Computed values

## Ga₂SrO₄ (C2, no. 5), at the lattice parameters of SrAl₂O₄
r²SCAN+D3(BJ) results
theoretical minimum vertical band gap: 3.817 eV